With PET-OMat-S (machine-learned potential), we obtain for a neutral zirconium vacancy (next to 8 Fe and 6 Zr) in Zr3Fe2Rh intermetallic [#123] (pure-element reservoirs, 24-atom supercell) an E_f of 3.3 eV.